First-principles data

At the r²SCAN on r²SCAN+rVV10 geometries level, a Cl atom (in Cl3Si; bonded to Si, and to Hf of the surface; Cl-Si 2.15 Å, Cl-surface Hf 2.93 Å) of the adsorbed product of the step SiCl3* → SiCl2* + Cl* (earlier: Si2Cl6 dissociates at its bond to SiCl3; SiCl3 = trichlorosilyl) on pristine (-111) facet of m-HfO2 (coverage 0.76 per nm²) (remark: the product may have lower forms) shows a ground-state partial charge on Cl from Bader analysis of -0.73 e, an atoms-in-molecules (AIM) charge on Cl with the core vacancy present and its charge counted of -0.02 e and an adsorbate's uptake of Bader electrons in response to core ionisation (overstates the charge transfer) of 0.21.

According to r²SCAN on r²SCAN+rVV10 geometries, a Cl atom (in CH3Cl2Si; bonded to Si, and to Ti of the surface; one of 2 alike) of reacted SiMeCl3 (split into CH3Cl2Si (on Ti) and Cl (on Ti)) on pristine TiN (100) facet (coverage 0.86 per nm²) (remark: other products may be lower) has a ground-state partial charge on Cl from Bader analysis of -0.76 e, an atoms-in-molecules (AIM) charge on Cl with the core vacancy present and its charge counted of -0.07 e, an adsorbate's uptake of Bader electrons in response to core ionisation (overstates the charge transfer) of 0.45 and a CLS_max − CLS_min for Cl 2p3/2 over like atoms (initial state) of 0.06 eV.

According to r²SCAN on r²SCAN+rVV10 geometries, a Cl atom (bonded to W, and to Ta of the surface; Cl-W 2.51 Å, Cl-surface Ta 2.46 Å; one of 2 alike) of intact adsorbed WCl5 on bare cubic TaN(100), distorted (coverage 0.65 per nm²) (remark: the thin slab distorts; the surface is metastable, as it has a lower form) has a ground-state partial charge on Cl from Bader analysis of -0.60 e, an atoms-in-molecules (AIM) charge on Cl with the core vacancy present and its charge counted of -0.01 e and an adsorbate's uptake of Bader electrons in response to core ionisation (overstates the charge transfer) of 0.63.

According to r²SCAN on r²SCAN+rVV10 geometries, a Cl atom (bonded to 3 Co of the surface; one of 3 alike) of reacted InCl3 (split into In (on Co) and 3 × Cl (on Co)) on clean Co(0001) (coverage 1.19 per nm²) (remark: other products may be lower) has a ground-state partial charge on Cl from Bader analysis of -0.57 e, an atoms-in-molecules (AIM) charge on Cl with the core vacancy present and its charge counted of -0.06 e, an adsorbate's uptake of Bader electrons in response to core ionisation (overstates the charge transfer) of 0.59 and a CLS_max − CLS_min for Cl 2p3/2 over like atoms (initial state) of 0.06 eV.

According to r²SCAN on r²SCAN+rVV10 geometries, a Cl atom (bonded to 3 Pt of the surface) of the adsorbed product of the step MoOCl4 → MoOCl3* + Cl* on clean Pt(111) (coverage 0.94 per nm²) (remark: the program warned about the relaxation's electronic state; the product may have lower forms) has a ground-state partial charge on Cl from Bader analysis of -0.29 e, an atoms-in-molecules (AIM) charge on Cl with the core vacancy present and its charge counted of 0.04 e and an adsorbate's uptake of Bader electrons in response to core ionisation (overstates the charge transfer) of 0.70.

According to r²SCAN on r²SCAN+rVV10 geometries, a Cl atom (bonded to Ta, and to Al of the surface; Cl-Ta 2.50 Å, Cl-surface Al 2.32 Å; one of 2 alike) of intact adsorbed TaCl5 on clean Al(111) (coverage 0.91 per nm²) has a ground-state partial charge on Cl from Bader analysis of -0.75 e, an atoms-in-molecules (AIM) charge on Cl with the core vacancy present and its charge counted of -0.11 e and an adsorbate's uptake of Bader electrons in response to core ionisation (overstates the charge transfer) of 0.66.